Computed values

DFT-r2SCAN gives orthorhombic AgCu3 (space group Pmma, orthorhombic) a CIE 1976 lightness of 86, an a* of 2, a b* of 10 and a metric chroma C*_ab of 10.

DFT-r2SCAN gives hexagonal In3Pd3Sr (space group P6_3/m, hexagonal) a hyperbolic window width of 0.00 eV and a mean imaginary dielectric constant ε₂ due to interband transitions at wavelengths of 800 to 2500 nm of 49.